[DFT-r2SCAN] rhombohedral ErZr₂Fe₉ in R3̄m, (101̄7)-oriented surface: work function Φ = 3.91 eV
[DFT-r2SCAN] cubic PtAg₃ in Pm3̄m, (110)-oriented surface: work function Φ = 4.60 eV
[r²SCAN+rVV10] tetragonal Ti₄ZnBi₂ in I4/mcm, (100)-oriented surface: work function Φ = 3.92 eV
[DFT-PBEsol] orthorhombic YbAu₃ in Pmmn, (012)-oriented surface: work function Φ = 4.70 eV
[DFT-r2SCAN] tetragonal Pd₅PtSi in P4/mmm, (112)-oriented surface: work function Φ = 5.15 eV
[r²SCAN+rVV10] orthorhombic ThWSn₂ in Pnma, (101)-oriented surface: work function Φ = 3.77 eV
[DFT-r2SCAN] tetragonal Ta₄NbW₄ in I4/mmm, (301)-oriented surface: work function Φ = 4.77 eV
[DFT-r2SCAN] tetragonal Hf₃Te in I4̄, (110)-oriented surface: work function Φ = 3.93 eV
[DFT-r2SCAN] NbAl2 in P63/mmc, (21-30) surface: work function Φ = 4.06 eV
[r²SCAN+rVV10] monoclinic Cu₂ZrTe₃ in C2/m, (100)-oriented surface: work function Φ = 4.50 eV
[DFT-r2SCAN] trigonal SrPt₆B₄ in P3̄m1, (202̄1)-oriented surface: work function Φ = 4.59 eV
[DFT-r2SCAN] monoclinic HfZr₂N₂ in C2/m, (010)-oriented surface: work function Φ = 3.17 eV
[DFT-r2SCAN] orthorhombic LaCu₄Si₂ in Cmmm, (130)-oriented surface: work function Φ = 3.85 eV
[DFT-r2SCAN] TaBe3 in R-3m, (10-11) surface: work function Φ = 4.85 eV
[DFT-r2SCAN] cubic Ti₃Zn₂O in P4₁32, (211)-oriented surface: work function Φ = 3.66 eV
[DFT-r2SCAN] tetragonal Ti₂Si in I4/mcm, (201)-oriented surface: work function Φ = 3.66 eV